Simulation summary

formula, system, method, remark, result
W(110) without adsorbates, "one impact of a neutral 50 eV Ar atom, incident along the normal, aimed at a point 0.1 Å from the middle of the widest gap between the top atoms, on a line that passes 1.57 Å from W at the top and 1.73 Å from W at the top, slab at 0 K, at the moment of the greatest force on the projectile", r2SCAN molecular dynamics, "one trajectory, not a mean", net force on the projectile 79.6 eV/Å; distance r from the incident particle to the nearest W atom 1.48 Å; projectile depth d below the host's uppermost atom (d < 0 above it) 0.83 Å; instantaneous projectile kinetic energy 2.74 eV
CH3-functionalized amorphous SiO2 (4.1 Si-CH3 per nm²), "one impact of a neutral 15 eV Ar atom, incident along the normal, aimed at a point 0.1 Å from the highest Si atom, on a line that passes 1.28 Å from H 1.7 Å above the top and 1.40 Å from C 0.8 Å above the top, slab at 0 K, at the moment of the greatest force on the projectile", r2SCAN molecular dynamics, "one trajectory, not a mean; a learned potential made the glass", net force on the projectile 18.1 eV/Å; distance r from the incident particle to the nearest Si atom 1.79 Å; projectile depth d below the host's uppermost atom (d < 0 above it) -1.18 Å
bare m-ZrO2(-111) surface, "one impact of a neutral 25 eV Ar atom, incident along the normal, on a line that passes 0.79 Å from O 1.2 Å below the top and 1.61 Å from Zr 1.2 Å below the top, slab at 0 K, at the moment of the greatest force on the projectile", r2SCAN molecular dynamics, "one trajectory, not a mean", net force on the projectile 24.6 eV/Å; distance r from the incident particle to the nearest O atom 1.76 Å; projectile depth d below the host's uppermost atom (d < 0 above it) 0.16 Å; instantaneous projectile kinetic energy 7.37 eV